Simulation summary

| Formula | Symmetry | Functional | Remark | Energy of mixing from Cs2MnF6 and Cs2MnH6 in the Fm-3m structure [meV/atom] |
|---|---|---|---|---|
| Cs2MnHF5 | I4mm | r2SCAN | doubtful: it includes the strain energy of another functional's geometry | -22.03 |